DFT results

compound & symmetry & case & functional & Seebeck coefficient α for a doping density of 1e+18/cm³ at 600 K [μV K⁻¹] & Seebeck coefficient α for a doping density of 1e+19/cm³ at 600 K [μV K⁻¹] & Seebeck coefficient α for a doping density of 1e+20/cm³ at 600 K [μV K⁻¹] & Seebeck coefficient α for a doping density of 1e+21/cm³ at 600 K [μV K⁻¹] \\
\hline
Y2SnF8 & C2/m & holes & HSE06+SOC & 720 & 522 & 324 & 130 \\